Calculated properties

r2SCAN predicts that RhAuIn₃ (space group P3m1) has a bulk modulus B of 108 GPa.